Calculated properties

Compound & Space group & Theory & Average volume per atom [Å³/atom] \\
\hline
TaVC2 & P-3m1 & LDA+SOC & 10.2 \\